Li2HgI4 (I-4)
functional: DFT (r2SCAN)
hole mass (harmonic mean over directions): 0.747 m_e

TaAg (Cmmm)
functional: PET-OMat-S (machine-learned potential)
lowest optical phonon at the zone centre (negative if imaginary): -32.69 cm⁻¹

Ta2Si3C5 (P3m1), +0.75% uniaxial strain along [0001]
functional: DFT-PBE
lattice constant a: 3.192 Å
lattice constant c: 13.66 Å
density: 6.970 g/cm³
mean distance to the nearest neighbour: 1.964 Å
shortest distance from Ta to its first shell of neighbours: 2.040 Å
longest distance from Ta to its first shell of neighbours: 2.179 Å

HfMoO5 (Pm), +1.5% uniaxial strain along [100]
functional: PET-OMAD-S+D3(BJ) (machine-learned potential)
energy relative to the unstrained cell: 1.336 meV/atom
uniaxial stress, positive in tension: 2.068 GPa

Cu6Sn5 (C2/c), -1.5% biaxial strain in the (001) plane
functional: DFT (r2SCAN)
density of states within about 0.4 eV of the Fermi level: 0.308 states/eV per atom
energy relative to the unstrained cell: 4.502 meV/atom
mean in-plane stress, positive in tension: -2.663 GPa

Ba2SnTiO6 (Fm-3m)
functional: vdW-DF-C09
volume: 13 Å³ per atom

Mg2CdZn2O5 (R3m), -2% uniaxial strain along [11-20]
functional: DFT-PBE
lattice constant a: 3.331 Å
lattice constant c: 41.40 Å
density: 4.728 g/cm³
mean distance to the nearest neighbour: 2.005 Å
shortest distance from Cd to its first shell of neighbours: 2.172 Å
longest distance from Cd to its first shell of neighbours: 2.230 Å

CuNiF4 (Cmmm), -1.5% uniaxial strain along [100]
functional: DFT-PBE
remark: doubtful
volume: 12 Å³ per atom